Relaxed structures from a DFT study of SiH2CH3 adsorbed on Si-terminated NiSi2(111) precovered with 7.8 CO per nm²

They can include metastable forms and reference structures, such as a clean host or a free molecule. Learned potentials proposed many of the starting structures, and made any amorphous part.

A slab (C10H5Ni36O9Si73), relaxed in rev-vdW-DF2 with the first 54 atoms held:
133
Lattice="11.5344 0 0 -5.7672 9.9891 0 0 0 27.5" pbc="T T F"
Si 0 2.22 6
Si 3.845 2.22 6
Si 7.69 2.22 6
Si -1.922 5.55 6
Si 1.922 5.55 6
Si 5.767 5.55 6
Si -3.845 8.879 6
Si 0 8.879 6
Si 3.845 8.879 6
Ni 1.922 1.11 6.785
Ni 5.767 1.11 6.785
Ni 9.612 1.11 6.785
Ni 0 4.44 6.785
Ni 3.845 4.44 6.785
Ni 7.69 4.44 6.785
Ni -1.922 7.769 6.785
Ni 1.922 7.769 6.785
Ni 5.767 7.769 6.785
Si 0 0 7.57
Si 3.845 0 7.57
Si 7.69 0 7.57
Si -1.922 3.33 7.57
Si 1.922 3.33 7.57
Si 5.767 3.33 7.57
Si -3.845 6.659 7.57
Si 0 6.659 7.57
Si 3.845 6.659 7.57
Si 1.922 1.11 9.139
Si 5.767 1.11 9.139
Si 9.612 1.11 9.139
Si 0 4.44 9.139
Si 3.845 4.44 9.139
Si 7.69 4.44 9.139
Si -1.922 7.769 9.139
Si 1.922 7.769 9.139
Si 5.767 7.769 9.139
Ni 0 0 9.924
Ni 3.845 0 9.924
Ni 7.69 0 9.924
Ni -1.922 3.33 9.924
Ni 1.922 3.33 9.924
Ni 5.767 3.33 9.924
Ni -3.845 6.659 9.924
Ni 0 6.659 9.924
Ni 3.845 6.659 9.924
Si 0 2.22 10.709
Si 3.845 2.22 10.709
Si 7.69 2.22 10.709
Si -1.922 5.55 10.709
Si 1.922 5.55 10.709
Si 5.767 5.55 10.709
Si -3.845 8.879 10.709
Si 0 8.879 10.709
Si 3.845 8.879 10.709
Si -1.903 3.295 12.281
Si 1.954 3.293 12.288
Si 5.776 3.343 12.294
Si -3.796 6.647 12.277
Si 0.035 6.629 12.274
Si 3.87 6.649 12.268
Si -5.74 9.98 12.273
Si -1.909 9.974 12.289
Si 1.943 9.983 12.277
Ni 1.953 5.518 13.044
Ni 0.027 8.862 13.027
Ni 3.873 8.862 13.027
Ni 0.021 2.203 13.071
Ni 3.878 2.188 13.113
Ni 7.675 2.206 13.082
Ni -1.865 5.501 13.059
Ni 5.799 5.592 13.058
Ni -3.835 8.864 13.081
Si 9.622 1.095 13.809
Si 3.882 4.432 13.819
Si 7.723 4.438 13.801
Si -1.897 7.735 13.787
Si 1.962 7.742 13.803
Si 1.937 1.089 13.93
Si 5.794 1.078 13.907
Si 0.06 4.405 13.908
Si 5.785 7.801 13.917
Si 0.053 8.866 15.337
Si -1.744 5.464 15.44
Si 1.967 5.552 15.415
Si 5.868 5.635 15.395
Si -3.763 8.828 15.448
Si 3.875 8.881 15.398
Si 0 2.203 15.467
Si 3.927 2.155 15.488
Si 7.683 2.255 15.454
Ni 9.589 1.115 16.092
Ni 3.956 4.447 16.095
Ni 7.759 4.468 16.093
Ni -1.842 7.693 16.075
Ni 1.964 7.768 16.11
Ni 1.913 1.064 16.303
Ni 0.141 4.36 16.334
Ni 5.811 1.039 16.366
Ni 5.767 7.807 16.376
Si 11.47 0.064 16.909
Si 2.074 3.294 16.852
Si 5.866 3.467 16.892
Si -3.645 6.583 16.906
Si 3.836 6.631 16.882
Si 2.017 9.951 16.908
Si -1.896 3.318 16.97
Si 0.094 7.068 17.218
Si -1.436 9.583 17.325
C 2.688 0.414 17.994
C 0.174 5.302 18.047
C 5.714 2.013 18.126
C 6.602 7.3 18.121
C 2.536 3.407 18.64
C -0.582 8.351 18.634
C 3.529 6.549 18.693
C 2.093 9.599 18.718
C 11.145 0.113 18.75
O 2.31 0.374 19.129
O 0.213 5.06 19.216
O 5.546 1.742 19.267
Si 9.282 3.232 19.309
O 6.348 7.346 19.279
H 8.266 2.145 19.444
O 2.792 3.453 19.761
H 7.601 5.004 19.764
O 3.339 6.513 19.832
O -0.788 8.153 19.795
O 2.243 9.343 19.834
O 5.065 9.938 19.845
H -0.985 2.756 19.938
H -2.282 5.682 19.888
C 8.628 4.802 20.098
H 8.607 4.664 21.19

A slab (C10H5Ni36O9Si73), relaxed in rev-vdW-DF2 with the first 54 atoms held:
133
Lattice="11.5344 0 0 -5.7672 9.9891 0 0 0 27.5" pbc="T T F"
Si 0 2.22 6
Si 3.845 2.22 6
Si 7.69 2.22 6
Si -1.922 5.55 6
Si 1.922 5.55 6
Si 5.767 5.55 6
Si -3.845 8.879 6
Si 0 8.879 6
Si 3.845 8.879 6
Ni 1.922 1.11 6.785
Ni 5.767 1.11 6.785
Ni 9.612 1.11 6.785
Ni 0 4.44 6.785
Ni 3.845 4.44 6.785
Ni 7.69 4.44 6.785
Ni -1.922 7.769 6.785
Ni 1.922 7.769 6.785
Ni 5.767 7.769 6.785
Si 0 0 7.57
Si 3.845 0 7.57
Si 7.69 0 7.57
Si -1.922 3.33 7.57
Si 1.922 3.33 7.57
Si 5.767 3.33 7.57
Si -3.845 6.659 7.57
Si 0 6.659 7.57
Si 3.845 6.659 7.57
Si 1.922 1.11 9.139
Si 5.767 1.11 9.139
Si 9.612 1.11 9.139
Si 0 4.44 9.139
Si 3.845 4.44 9.139
Si 7.69 4.44 9.139
Si -1.922 7.769 9.139
Si 1.922 7.769 9.139
Si 5.767 7.769 9.139
Ni 0 0 9.924
Ni 3.845 0 9.924
Ni 7.69 0 9.924
Ni -1.922 3.33 9.924
Ni 1.922 3.33 9.924
Ni 5.767 3.33 9.924
Ni -3.845 6.659 9.924
Ni 0 6.659 9.924
Ni 3.845 6.659 9.924
Si 0 2.22 10.709
Si 3.845 2.22 10.709
Si 7.69 2.22 10.709
Si -1.922 5.55 10.709
Si 1.922 5.55 10.709
Si 5.767 5.55 10.709
Si -3.845 8.879 10.709
Si 0 8.879 10.709
Si 3.845 8.879 10.709
Si -1.883 3.313 12.274
Si 1.946 3.304 12.28
Si 5.78 3.336 12.299
Si -3.808 6.639 12.286
Si 0.035 6.642 12.278
Si 3.87 6.644 12.273
Si -5.74 9.97 12.275
Si -1.92 9.972 12.293
Si 1.954 9.987 12.28
Ni 7.713 2.223 13.043
Ni 1.946 5.525 13.049
Ni 0.03 8.877 13.026
Ni 3.871 8.857 13.035
Ni 0.026 2.198 13.064
Ni 3.86 2.197 13.073
Ni -1.863 5.518 13.071
Ni 5.785 5.57 13.083
Ni -3.84 8.851 13.093
Si 5.803 1.117 13.84
Si 9.634 1.094 13.811
Si 3.864 4.422 13.836
Si 7.726 4.442 13.805
Si 1.956 7.748 13.815
Si -1.89 7.75 13.816
Si 1.937 1.082 13.915
Si 0.054 4.4 13.905
Si 5.779 7.78 13.939
Si 0.055 8.89 15.33
Si 7.777 2.26 15.42
Si 1.948 5.57 15.421
Si 5.849 5.571 15.445
Si 3.881 8.877 15.415
Si 3.89 2.131 15.464
Si 0.029 2.199 15.463
Si -1.736 5.497 15.457
Si -3.777 8.805 15.469
Ni 9.635 1.105 16.105
Ni 3.914 4.425 16.11
Ni 7.764 4.475 16.091
Ni -1.813 7.744 16.114
Ni 1.956 7.798 16.126
Ni 5.862 1.114 16.166
Ni 1.916 1.025 16.281
Ni 0.136 4.359 16.308
Ni 5.753 7.759 16.395
Si 5.859 3.34 16.823
Si 7.759 0.019 16.89
Si 11.484 0.036 16.922
Si 2.051 3.261 16.865
Si -3.616 6.598 16.918
Si 3.809 6.621 16.882
Si -1.886 3.321 16.964
Si 0.102 7.125 17.273
Si -1.29 9.746 17.347
C 2.71 0.321 17.933
C 0.18 5.324 18.015
C 6.567 7.213 18.125
C 5.627 3.546 18.627
C -0.55 8.418 18.639
C 2.342 3.206 18.689
C 3.466 6.486 18.69
C 2.092 9.677 18.703
C 11.283 0.037 18.804
O 2.251 0.082 19.022
O 0.229 5.034 19.176
H 8.084 2.257 19.335
Si 9.231 3.225 19.287
O 6.266 7.167 19.273
H 7.829 5.25 19.732
O 2.537 3.161 19.823
O 5.456 3.691 19.763
O 3.23 6.41 19.817
O -0.811 8.26 19.8
O 2.274 9.417 19.815
H -1.129 2.577 19.946
O 5.128 9.817 19.866
H -1.994 5.566 20.133
C 8.742 4.813 20.156
H 8.536 4.573 21.212

A slab (C10H5Ni36O9Si73), relaxed in rev-vdW-DF2 with the first 54 atoms held:
133
Lattice="11.5344 0 0 -5.7672 9.9891 0 0 0 27.5" pbc="T T F"
Si 0 2.22 6
Si 3.845 2.22 6
Si 7.69 2.22 6
Si -1.922 5.55 6
Si 1.922 5.55 6
Si 5.767 5.55 6
Si -3.845 8.879 6
Si 0 8.879 6
Si 3.845 8.879 6
Ni 1.922 1.11 6.785
Ni 5.767 1.11 6.785
Ni 9.612 1.11 6.785
Ni 0 4.44 6.785
Ni 3.845 4.44 6.785
Ni 7.69 4.44 6.785
Ni -1.922 7.769 6.785
Ni 1.922 7.769 6.785
Ni 5.767 7.769 6.785
Si 0 0 7.57
Si 3.845 0 7.57
Si 7.69 0 7.57
Si -1.922 3.33 7.57
Si 1.922 3.33 7.57
Si 5.767 3.33 7.57
Si -3.845 6.659 7.57
Si 0 6.659 7.57
Si 3.845 6.659 7.57
Si 1.922 1.11 9.139
Si 5.767 1.11 9.139
Si 9.612 1.11 9.139
Si 0 4.44 9.139
Si 3.845 4.44 9.139
Si 7.69 4.44 9.139
Si -1.922 7.769 9.139
Si 1.922 7.769 9.139
Si 5.767 7.769 9.139
Ni 0 0 9.924
Ni 3.845 0 9.924
Ni 7.69 0 9.924
Ni -1.922 3.33 9.924
Ni 1.922 3.33 9.924
Ni 5.767 3.33 9.924
Ni -3.845 6.659 9.924
Ni 0 6.659 9.924
Ni 3.845 6.659 9.924
Si 0 2.22 10.709
Si 3.845 2.22 10.709
Si 7.69 2.22 10.709
Si -1.922 5.55 10.709
Si 1.922 5.55 10.709
Si 5.767 5.55 10.709
Si -3.845 8.879 10.709
Si 0 8.879 10.709
Si 3.845 8.879 10.709
Si 7.728 0.003 12.282
Si 1.962 3.318 12.28
Si 5.8 3.325 12.272
Si -1.88 3.357 12.293
Si -3.824 6.635 12.284
Si 0.021 6.636 12.281
Si 3.868 6.654 12.263
Si -5.716 9.979 12.295
Si -1.886 9.961 12.285
Ni 7.743 2.249 13.045
Ni 1.966 5.539 13.04
Ni 5.76 5.536 13.042
Ni 0.044 8.845 13.039
Ni 3.883 8.872 13.021
Ni 0.036 2.225 13.057
Ni 3.886 2.203 13.069
Ni -1.901 5.568 13.13
Ni -3.796 8.842 13.087
Si 5.831 1.09 13.741
Si 1.954 1.094 13.813
Si 9.646 1.114 13.814
Si 0.043 4.451 13.845
Si 1.967 7.753 13.829
Si 5.793 7.75 13.835
Si 3.859 4.417 13.878
Si 7.689 4.455 13.857
Si -1.861 7.777 13.937
Si 3.942 2.18 15.429
Si 0.023 2.25 15.447
Si 7.783 2.277 15.442
Si 5.691 5.542 15.405
Si 2.003 5.567 15.416
Si 0.057 8.853 15.438
Si 3.898 8.908 15.359
Si -1.969 5.557 15.525
Si -3.781 8.833 15.47
Ni 5.928 1.055 15.983
Ni 1.966 1.085 16.09
Ni 9.683 1.111 16.114
Ni 0.019 4.48 16.127
Ni 2.014 7.769 16.141
Ni 5.789 7.78 16.148
Ni 7.627 4.459 16.159
Ni 3.837 4.366 16.266
Ni -1.843 7.828 16.389
Si 1.89 3.298 16.834
Si 0.04 0.003 16.865
Si 7.791 0.005 16.859
Si 3.968 0.157 16.931
Si 5.782 3.205 16.911
Si 0.101 6.656 16.888
Si -1.93 3.353 16.964
Si 7.577 6.591 16.986
Si 3.897 7.066 17.215
C 3.937 5.263 18.014
C -2.68 7.478 18.142
C 5.523 2.247 18.612
C 1.98 2.891 18.63
C 0.226 0.057 18.693
C 4.552 0.924 18.666
C 0.397 6.641 18.703
C 1.789 9.783 18.682
C 3.996 7.997 18.917
O 4.028 4.945 19.159
Si 9.547 3.207 19.336
O -2.479 7.721 19.282
H 8.987 1.854 19.622
O 6.158 2.503 19.608
O 4.368 0.411 19.738
O 0.394 0.16 19.832
O 2.035 2.674 19.76
H -0.552 3.192 19.756
H 7.634 4.735 19.794
O 0.609 6.603 19.837
O 1.517 9.635 19.795
O 4.088 7.844 20.061
C 8.618 4.553 20.245
H -2.351 5.492 20.283
H 8.454 4.208 21.278

A slab (C10H5Ni36O9Si73), relaxed in rev-vdW-DF2 with the first 54 atoms held:
133
Lattice="11.5344 0 0 -5.7672 9.9891 0 0 0 27.5" pbc="T T F"
Si 0 2.22 6
Si 3.845 2.22 6
Si 7.69 2.22 6
Si -1.922 5.55 6
Si 1.922 5.55 6
Si 5.767 5.55 6
Si -3.845 8.879 6
Si 0 8.879 6
Si 3.845 8.879 6
Ni 1.922 1.11 6.785
Ni 5.767 1.11 6.785
Ni 9.612 1.11 6.785
Ni 0 4.44 6.785
Ni 3.845 4.44 6.785
Ni 7.69 4.44 6.785
Ni -1.922 7.769 6.785
Ni 1.922 7.769 6.785
Ni 5.767 7.769 6.785
Si 0 0 7.57
Si 3.845 0 7.57
Si 7.69 0 7.57
Si -1.922 3.33 7.57
Si 1.922 3.33 7.57
Si 5.767 3.33 7.57
Si -3.845 6.659 7.57
Si 0 6.659 7.57
Si 3.845 6.659 7.57
Si 1.922 1.11 9.139
Si 5.767 1.11 9.139
Si 9.612 1.11 9.139
Si 0 4.44 9.139
Si 3.845 4.44 9.139
Si 7.69 4.44 9.139
Si -1.922 7.769 9.139
Si 1.922 7.769 9.139
Si 5.767 7.769 9.139
Ni 0 0 9.924
Ni 3.845 0 9.924
Ni 7.69 0 9.924
Ni -1.922 3.33 9.924
Ni 1.922 3.33 9.924
Ni 5.767 3.33 9.924
Ni -3.845 6.659 9.924
Ni 0 6.659 9.924
Ni 3.845 6.659 9.924
Si 0 2.22 10.709
Si 3.845 2.22 10.709
Si 7.69 2.22 10.709
Si -1.922 5.55 10.709
Si 1.922 5.55 10.709
Si 5.767 5.55 10.709
Si -3.845 8.879 10.709
Si 0 8.879 10.709
Si 3.845 8.879 10.709
Si 0.032 0.002 12.28
Si -1.908 3.306 12.286
Si 1.951 3.291 12.287
Si 5.777 3.323 12.288
Si 0.029 6.628 12.28
Si 3.86 6.638 12.272
Si -3.806 6.653 12.287
Si -1.89 9.979 12.286
Si 1.948 9.987 12.279
Ni 1.946 5.511 13.049
Ni 5.789 5.561 13.018
Ni 0.041 8.859 13.04
Ni 3.875 8.858 13.017
Ni 0.018 2.212 13.069
Ni 3.879 2.186 13.127
Ni 7.682 2.212 13.105
Ni -1.885 5.515 13.064
Ni -3.816 8.889 13.06
Si 9.629 1.092 13.809
Si 3.877 4.426 13.826
Si 7.715 4.448 13.836
Si -1.898 7.745 13.796
Si 1.97 7.73 13.811
Si 5.804 7.781 13.808
Si 1.934 1.107 13.945
Si 5.797 1.079 13.928
Si 0.033 4.418 13.922
Si 1.941 5.535 15.428
Si 5.809 5.597 15.355
Si -3.743 8.897 15.444
Si 0.076 8.864 15.353
Si 3.883 8.874 15.373
Si -0.018 2.224 15.474
Si 3.932 2.151 15.512
Si 7.691 2.272 15.481
Si -1.809 5.509 15.467
Ni 9.603 1.092 16.091
Ni 3.928 4.43 16.109
Ni 7.725 4.497 16.139
Ni -1.85 7.728 16.079
Ni 1.996 7.739 16.123
Ni 5.816 7.798 16.103
Ni 1.911 1.108 16.345
Ni 0.069 4.388 16.34
Ni 5.833 1.034 16.388
Si 3.915 6.649 16.839
Si 2.019 3.331 16.874
Si 5.842 3.477 16.936
Si -3.784 6.682 16.851
Si 2.035 9.932 16.906
Si 5.729 9.986 16.863
Si 9.6 3.309 16.982
Si 0.1 7.1 17.231
Si -1.479 9.617 17.322
C 0.045 5.331 18.049
C 2.716 0.53 18.057
C 5.755 1.998 18.152
C 2.498 3.572 18.643
C -3.941 7.101 18.629
C -0.638 8.387 18.634
C 4.062 6.587 18.66
C 2.145 9.421 18.68
C 5.451 9.711 18.667
O 2.416 0.614 19.21
O -0.032 5.078 19.215
O 5.656 1.715 19.299
H 8.476 1.748 19.347
Si 9.404 2.918 19.306
H -0.786 2.443 19.761
O 2.765 3.708 19.755
O 4.151 6.543 19.814
O -4.078 7.322 19.757
O -0.865 8.159 19.786
O 2.298 9.073 19.772
O 5.276 9.483 19.785
H 7.645 4.483 20.066
C 8.674 4.264 20.386
H -2.27 5.188 20.379
H 8.63 3.891 21.421

A slab (C9Ni36O9Si72), relaxed in rev-vdW-DF2 with the first 54 atoms held:
126
Lattice="11.5344 0 0 -5.7672 9.9891 0 0 0 27.5" pbc="T T F"
Si 0 2.22 6
Si 3.845 2.22 6
Si 7.69 2.22 6
Si -1.922 5.55 6
Si 1.922 5.55 6
Si 5.767 5.55 6
Si -3.845 8.879 6
Si 0 8.879 6
Si 3.845 8.879 6
Ni 1.922 1.11 6.785
Ni 5.767 1.11 6.785
Ni 9.612 1.11 6.785
Ni 0 4.44 6.785
Ni 3.845 4.44 6.785
Ni 7.69 4.44 6.785
Ni -1.922 7.769 6.785
Ni 1.922 7.769 6.785
Ni 5.767 7.769 6.785
Si 0 0 7.57
Si 3.845 0 7.57
Si 7.69 0 7.57
Si -1.922 3.33 7.57
Si 1.922 3.33 7.57
Si 5.767 3.33 7.57
Si -3.845 6.659 7.57
Si 0 6.659 7.57
Si 3.845 6.659 7.57
Si 1.922 1.11 9.139
Si 5.767 1.11 9.139
Si 9.612 1.11 9.139
Si 0 4.44 9.139
Si 3.845 4.44 9.139
Si 7.69 4.44 9.139
Si -1.922 7.769 9.139
Si 1.922 7.769 9.139
Si 5.767 7.769 9.139
Ni 0 0 9.924
Ni 3.845 0 9.924
Ni 7.69 0 9.924
Ni -1.922 3.33 9.924
Ni 1.922 3.33 9.924
Ni 5.767 3.33 9.924
Ni -3.845 6.659 9.924
Ni 0 6.659 9.924
Ni 3.845 6.659 9.924
Si 0 2.22 10.709
Si 3.845 2.22 10.709
Si 7.69 2.22 10.709
Si -1.922 5.55 10.709
Si 1.922 5.55 10.709
Si 5.767 5.55 10.709
Si -3.845 8.879 10.709
Si 0 8.879 10.709
Si 3.845 8.879 10.709
Si -1.891 3.311 12.269
Si 1.944 3.308 12.278
Si 5.776 3.34 12.295
Si -3.8 6.646 12.284
Si 0.038 6.637 12.274
Si 3.882 6.641 12.281
Si -5.74 9.972 12.278
Si -1.92 9.977 12.291
Si 1.949 9.982 12.278
Ni 7.702 2.222 13.043
Ni 0.02 8.871 13.018
Ni 3.869 8.854 13.038
Ni 0.024 2.204 13.067
Ni 3.853 2.201 13.075
Ni -1.86 5.515 13.064
Ni 1.955 5.526 13.062
Ni 5.809 5.571 13.087
Ni -3.836 8.862 13.097
Si 5.795 1.11 13.827
Si 9.628 1.095 13.793
Si 3.881 4.428 13.842
Si 7.74 4.436 13.83
Si -1.896 7.742 13.817
Si 1.95 7.749 13.818
Si 1.931 1.092 13.93
Si 0.055 4.407 13.912
Si 5.786 7.783 13.933
Si 0.041 8.873 15.318
Si 7.748 2.243 15.407
Si -1.748 5.48 15.442
Si 1.947 5.556 15.444
Si 5.88 5.586 15.448
Si 3.878 8.857 15.422
Si 3.879 2.14 15.463
Si -0.002 2.213 15.459
Si -3.752 8.828 15.474
Ni 5.83 1.093 16.142
Ni 9.609 1.087 16.083
Ni 3.942 4.442 16.117
Ni 7.774 4.453 16.138
Ni -1.828 7.73 16.113
Ni 1.942 7.781 16.134
Ni 1.919 1.067 16.308
Ni 0.115 4.369 16.355
Ni 5.775 7.779 16.38
Si 5.848 3.323 16.813
Si 11.491 0.039 16.889
Si 2.052 3.299 16.879
Si -3.62 6.581 16.949
Si 3.832 6.626 16.882
Si 1.965 9.985 16.862
Si 9.617 3.267 17.004
Si 0.081 7.069 17.262
Si -1.31 9.704 17.327
C 2.746 0.41 17.985
C 0.048 5.279 18.094
C 6.593 7.308 18.133
C 5.918 3.296 18.645
C -0.492 8.405 18.647
C 7.791 0.097 18.696
C 11.11 0.299 18.693
C 2.476 3.432 18.67
C 3.429 6.702 18.678
O 2.348 0.32 19.109
O -0.044 5.001 19.246
O 6.322 7.409 19.283
O 7.89 0.164 19.846
O 10.822 0.409 19.801
O 5.906 3.275 19.801
O 2.714 3.484 19.798
O 3.181 6.762 19.804
O -0.686 8.298 19.82
